Calculated properties

When a neutral Ca vacancy (3-fold site) in Ca5Bi3 [P63/mcm] (32-atom cell) is calculated with DFT-LDA, the density of states N(E) averaged over approximately EF ± 0.4 eV is 0.254 states/eV per atom.
We ran GGA-PBEsol on a Nb2Hf2CN2(100) slab [Imm2] (11.0 Å thick film) and found that its computed band gap Eg is 0.00 eV.
When the point defect v_In^× (next to 4 P) in Al3In2P2Sb3 [Cm] (30-atom supercell) is calculated with MS-PBEl (remark: doubtful: the moment doesn't fit the electron count, so bands are partly filled on this k-mesh), the net spin magnetization integrated over the cell is 1.225 Bohr magnetons and the maximum spin magnetic moment on a single atom is 0.288 Bohr magnetons.
We ran r2SCAN+SOC on Al substituting for In in La3RhIn3Si2 [P31m] (1 in 9) and found that its density of states N(E) averaged over approximately EF ± 0.4 eV is 0.397 states/eV per atom.